Simulation summary

the (112̄2) twin boundary of TaN in its WC-type structure was studied in DFT (PBEsol) (remark: not checked against measurements), where its interfacial energy of the grain boundary equals 2.946 J/m². the (415̄2) twin boundary in hcp Ru was studied in RPBE (remark: the same calculation in r2SCAN missed its lab check), where its interfacial energy of the grain boundary equals 1.943 J/m². the (112)[1-10] symmetric tilt grain boundary in θ-CuAl2 was studied in r2SCAN meta-GGA (remark: not checked against measurements; may include another fault beside the boundary; a lower structure may exist), where its specific grain boundary energy equals 0.232 J/m² and its Vxs/A equals 0.06 Å. the asymmetric Σ3 [11̄0] tilt boundary of a (11 11 4̄)/(1 1 16) bicrystal of bcc W was studied in r2SCAN meta-GGA (remark: this method missed its lab check), where its specific grain boundary energy equals 1.907 J/m² and its Vxs/A equals 0.21 Å. the (31-42) twin boundary in WC-type MoP was studied in DFT (PBEsol) (remark: not checked against measurements), where its interfacial energy of the grain boundary equals 1.932 J/m². Within r2SCAN meta-GGA, the Σ19 (331)[1-10] symmetric tilt grain boundary in diamond-cubic Si (remark: not checked against measurements) is found to have an interfacial energy of the grain boundary of 0.342 J/m² and a boundary excess volume Vxs per unit area of 0.04 Å. Sigma-3 (445̄)/(2̄2̄7)[11̄0] asymmetric tilt grain boundary in face-centered cubic Ir was studied in r2SCAN meta-GGA (remark: this method missed its lab check), where its interfacial energy of the grain boundary equals 1.432 J/m² and its boundary excess volume Vxs per unit area equals 0.23 Å. the (2̄21) twin plane in monoclinic HfO₂ was studied in r2SCAN meta-GGA (remark: not checked against measurements; may depend on the cell's size), where its interfacial energy of the grain boundary equals 1.256 J/m² and its boundary excess volume Vxs per unit area equals 0.42 Å. Within r2SCAN meta-GGA, the Σ5 (310)[001] symmetric tilt grain boundary in rock-salt HfN (remark: not checked against measurements; a lower structure may exist) is found to have a specific grain boundary energy of 1.673 J/m² and a Vxs/A of 0.76 Å. Within RPBE, CSL Σ5 symmetric tilt grain boundary on (210), tilt axis [001], in fcc Rh (remark: the same calculation in r2SCAN missed its lab check) is found to have an interfacial energy of the grain boundary of 1.318 J/m². the Σ83 (119)[1-10] symmetric tilt grain boundary in rock-salt MgO was studied in r2SCAN meta-GGA (remark: not checked against measurements), where its interfacial energy of the grain boundary equals 2.058 J/m² and its boundary excess volume Vxs per unit area equals 1.07 Å. Within RPBE, the asymmetric 52.2° grain boundary (3 -4 0)/(2 -11 10) (Σ75) in fcc Al (remark: not checked against measurements) is found to have a specific grain boundary energy of 0.48 J/m². the Σ11 (110) twist grain boundary in bcc Mo was studied in DFT (PBEsol) (remark: the same calculation in r2SCAN missed its lab check), where its interfacial energy of the grain boundary equals 1.064 J/m². Within RPBE, the (305)[010] symmetric tilt GB in C11b-structured MoSi₂ (remark: not checked against measurements; a lower structure may exist) is found to have an interfacial energy of the grain boundary of 1.847 J/m². the asymmetric 44.4° grain boundary (1 -11 5)/(-1 -1 1) (Σ21) in L12 Al3Sc was studied in DFT (PBEsol) (remark: not checked against measurements), where its specific grain boundary energy equals 1.05 J/m². Within r2SCAN meta-GGA, the asymmetric 40.5° grain boundary (5 -14 3)/(-5 -13 6) (Σ23) in CsCl-type NiAl (remark: not checked against measurements) is found to have a specific grain boundary energy of 1.38 J/m². the asymmetric 33.6° grain boundary (-2 -13 5)/(-3 -3 2) (Σ33) in fcc Cu was studied in RPBE (remark: not checked against measurements), where its specific grain boundary energy equals 0.88 J/m². the Σ31 (7-32)[11-2] symmetric tilt grain boundary in CsCl-type IrAl was studied in r2SCAN meta-GGA (remark: not checked against measurements), where its specific grain boundary energy equals 1.571 J/m² and its Vxs/A equals 0.50 Å. the Σ17 (530)[001] symmetric tilt grain boundary in fcc Au was studied in DFT (PBEsol) (remark: the same calculation in r2SCAN missed its lab check), where its interfacial energy of the grain boundary equals 0.540 J/m². Within r2SCAN meta-GGA, the asymmetric 43.2° grain boundary (5 -8 4)/(-10 -2 1) (Σ35) in CsCl-type RuAl (remark: not checked against measurements) is found to have a specific grain boundary energy of 1.72 J/m². Within RPBE, the Σ59 (7-13)[11-2] symmetric tilt grain boundary in rock-salt ZrN (remark: not checked against measurements) is found to have an interfacial energy of the grain boundary of 2.012 J/m². Within RPBE, the Σ13 (31-40)[0001] symmetric tilt grain boundary in hcp Ti (remark: the same calculation in r2SCAN missed its lab check; a lower structure may exist; the boundary is a wide layer; the boundary was relaxed in a higher electronic state) is found to have an interfacial energy of the grain boundary of 0.562 J/m². the BCC Ta asymmetric tilt GB (Σ3, GB planes (778̄)/(1̄1̄4), tilt axis [11̄0]) was studied in RPBE (remark: the same calculation in r2SCAN missed its lab check), where its interfacial energy of the grain boundary equals 0.505 J/m². Sigma-3 (111̄)/(1̄1̄5)[11̄0] asymmetric tilt grain boundary in face-centered cubic Ag was studied in r2SCAN meta-GGA (remark: this method missed its lab check; a lower structure may exist; may depend on the cell's size; the boundary is a wide layer), where its interfacial energy of the grain boundary equals 0.434 J/m² and its boundary excess volume Vxs per unit area equals 0.14 Å.